Computed values

rhombohedral Ge₂Se₃ (0001) surface [R3̄m], top layer Se, then Ge
functional: r2SCAN+rVV10
outer atoms move out from slab middle (Se): 0.01 Å

BiZr2O2 [I4/mmm], (103) surface, ending in O over Zr
functional: r2SCAN
tensile surface stress averaged over directions: 2.0 N/m

cubic Au₂TiAl (100) surface [Fm3̄m], top layer 2 Au, then TiAl
functional: r2SCAN
work function: 4.93 eV

orthorhombic Ag₂HgSnTe₂Se₂ (111) surface [Fmm2], top layer half a layer of Te, then Hg
functional: r2SCAN+rVV10
work function: 5.16 eV

chalcopyrite ZnSiP₂ [I4̄2d], silicon antisite on the zinc site (SiZn)
functional: r2SCAN with HSE06 band edges
emission width at 300 K (hole capture at charge +1): 0.31 eV

wurtzite InSb (112̄0) surface, top layer InSb, then InSb
functional: r2SCAN+rVV10
surface energy: 0.49 J/m²

monoclinic La₂Al₂Ge₃ (010) surface [C2/m], top layer La₂Al₂Ge₃, then La₂Al₂Ge₃
functional: r2SCAN
tensile surface stress averaged over directions: 0.8 N/m

HgCdSeS [R3m], interstitial H
functional: r2SCAN+rVV10 with HSE06 band edges
transition level above valence band (+1/0): 0.69 eV
transition level below conduction band (+1/0): 0.01 eV

orthorhombic CuAlSeS [I2₁2₁2₁], silicon substituting for aluminum (SiAl)
functional: DD-RSH-CAM
transition level above valence band (+1/-1): 2.63 eV
transition level below conduction band (+1/-1): 0.72 eV

monoclinic AgMg₃Cl₈ [C2/m]
functional: r2SCAN+rVV10
exfoliation energy: 11.9 meV/Å²
exfoliation energy: 46 meV/atom
layer ionisation energy: 7.49 eV
layer electron affinity: 6.99 eV

orthorhombic LaPdIn₂ [Cmcm], neutral lanthanum vacancy defect (VLa), under lanthanum-rich conditions
functional: r2SCAN
unrelaxed formation energy: 2.85 eV
change of net moment: 0.0 μB

orthorhombic Ba₂Sn [Pnma], strontium substituting for barium (SrBa), 4c site (0.15, 0.25, 0.58), most favorable growth conditions for this defect
functional: r2SCAN with HSE06 band edges
formation energy with Fermi level in mid gap: -0.02 eV

rhombohedral BaSrO₂ [R3̄m], strontium vacancy defect (VSr), growth conditions most conducive to defect formation
functional: r2SCAN with HSE06 band edges
remark: further charges may be stable
formation energy with Fermi level at valence band top (charge 0): 3.62 eV
formation energy with Fermi level at valence band top (charge -1): 3.86 eV
formation energy with Fermi level at valence band top (charge -2): 4.89 eV

bixbyite Y₂O₃, silicon–vacancy defect pair (SiY–VY)
functional: HSE06
remark: the host may rearrange around Si_Y–v_Y(0)
metastable transition level above valence band (0/-1): 1.92 eV
metastable transition level below conduction band (0/-1): 3.74 eV

monoclinic C₆H₈KN₅O₂ (100) surface [C2/c], top layer H, then H and H
functional: r2SCAN+rVV10
outer atoms move out from slab middle (H): 0.07 Å

Ba3Mn2PtO9 [R-3m], (10-14) surface, ending in half a plane of Mn2O2 over 2 O
functional: r2SCAN+U
moment within spheres of topmost atoms (Mn): 2.37 μB

α-Al₂O₃, carbon–gallium defect pair (CAl–GaAl)
functional: HSE06
remark: C_Al–Ga_Al(-4) has rearranged away from the named sites; the host may rearrange around C_Al–Ga_Al(-4); C_Al–Ga_Al(-4) may not be converged
metastable transition level above valence band (-3/-4): 5.84 eV
metastable transition level below conduction band (-3/-4): 2.26 eV

zinc-blende SiGe [F-43m], B on Si's site next to a vacancy of Si, an ordered alloy
functional: HSE06
remark: B_Si–v_Si(-3) can rearrange into a lower defect; B_Si–v_Si can rearrange into a lower defect; B_Si(-1) can rearrange into a lower defect
binding energy (positive if they attract) (Fermi level at the conduction band's bottom): -0.46 eV

Sr4As2O [I4/mmm], N on O's site, in the growth that favours it most
functional: r2SCAN+rVV10 with HSE06 band edges
remark: further charges may be stable
formation energy with Fermi level in mid gap: 0.30 eV

rhombohedral Ba₃Mn₂O₈ (011̄2) surface [R3̄m], top layer O, then Ba
functional: r2SCAN+U
surface energy: 0.70 J/m²

clinoenstatite (MgSiO3) [P21/c], interstitial Mg
functional: r2SCAN with HSE06 band edges
remark: further charges may be stable
zero phonon line (hole capture at charge 0): 4.76 eV
relaxation energy (hole capture at charge 0): 2.72 eV
emission peak if radiative (hole capture at charge 0): 2.05 eV
emission width at 300 K (hole capture at charge 0): 1.06 eV

orthorhombic Y₃Co₂ (010) surface [Pnnm], top layer Y, then Co, Y, Y and Co
functional: r2SCAN
surface energy: 1.42 J/m²

2H-MoS₂ [P6₃/mmc], rhenium substituting for molybdenum (ReMo)
functional: r2SCAN
remark: the donor level of Re_Mo is probably too deep; at or just beyond a band edge in HSE06
transition level above valence band (0/-1): 1.12 eV

alpha-TeO2 [P41212], Ni on Te's site
functional: DD-RSH-CAM
transition level above valence band (+3/-2): 1.14 eV
transition level below conduction band (+3/-2): 3.77 eV

IrF4 [P21/c]
functional: HSE06
theoretical layer band gap: 2.02 eV

Al(OH)2I·2H2O [C2/c], (010) surface, ending in 2 H over 2 O, from the bulk band edges
functional: r2SCAN+rVV10
electron affinity: 1.62 eV

15R-ZnS [R3m], holmium substituting for zinc (HoZn), 3a site (0, 0, 0.4), most favorable growth conditions for the defect
functional: r2SCAN with HSE06 band edges
formation energy with Fermi level at valence band top (charge +1): -0.64 eV
formation energy with Fermi level at valence band top (charge 0): 2.74 eV
formation energy with Fermi level at valence band top (charge -1): 6.14 eV
formation energy with Fermi level at valence band top (charge -2): 10.56 eV

alpha-quartz SiO2 [P3221], Sb on Si's site, in the growth that favours it most
functional: r2SCAN with HSE06 band edges
formation energy with Fermi level in mid gap: 2.43 eV

YCo4B4 [P42/nmc], (001) surface, ending in Y over 2 Co and, on the other side, ending in 2 Co over 2 B
functional: r2SCAN
mean surface energy: 2.27 J/m²
mean tensile surface stress averaged over directions: 2.7 N/m

orthorhombic ZnNi₄O₅ (011) surface [Immm], top layer half a layer of Zn, then O, from the bulk band edges
functional: r2SCAN+U
electron affinity: 2.17 eV

monoclinic Ti₄Ge₃Si [P2₁/m], As at infinite dilution
functional: r2SCAN
remark: it replaces Ge; with a chemical potential of 0.0 eV for the replaced atom
heat of solution from its element: -0.15 eV

triclinic Bi₂AlSe₂BrCl₄ (101) surface [P1̄], top layer half a layer of Br, then Cl
functional: r2SCAN+rVV10
theoretical gap at face: 0.81 eV